| Crystal | Case | Functional | Remark | Initial-state contribution to the In 1s binding energy shift from the average over In atoms in the defect-free film [eV] | ΔE<sub>B</sub>(In 1s, initial state) with respect to the same site in the defect-free cell [eV] |
|---|---|---|---|---|---|
| amorphous InGaZnO4 (cooled at 270 K/ps) | In atom (with a share of the trapped electrons; neighbours O at 2.10, 2.19, 2.19 and 2.20 Å; nearest metal In at 2.80 Å; 3.04 Å from the defect) at interstitial H (charge -1; as a hydroxyl; nearest metals Zn at 2.5 Å, In at 2.7 Å, Ga at 2.9 Å, In at 3.0 Å and In at 3.0 Å) | r2SCAN meta-GGA | not checked against measurements; a learned potential made the glass; it may ionize in a larger cell; metals trap two of the electrons, and in HSE06 such forms are almost never as stable as charge +1; without the cell's charged background, about 0.2 eV higher per unit of positive charge; with the core hole its sign may differ | -0.17 | -0.13 |